Calculated properties

Within r2SCAN, BiCa₂NZn (P4/mmm) is found to have a shortest Zn–N bond length of 2.03 Å, a shortest Ca–N bond length of 2.52 Å and a shortest Ca–Bi bond length of 3.23 Å.
V2RhPt9 (P4/mmm) was studied in r2SCAN, where its shortest V–Pt bond length equals 2.69 Å, its first-neighbor distance r(Pt–Pt) equals 2.74 Å and its shortest Rh–Pt bond length equals 2.75 Å.
Ca₂F₁₁Pa (Ibam) was studied in r2SCAN, where its first-neighbor distance r(F–F) equals 1.70 Å, its shortest Pa–F bond length equals 2.20 Å and its shortest Ca–F bond length equals 2.23 Å.
CaRhIrGa2 (P4/nmm) was studied in r2SCAN, where its shortest Ir–Ga bond length equals 2.46 Å, its shortest Rh–Ga bond length equals 2.46 Å and its shortest Ca–Rh bond length equals 3.21 Å.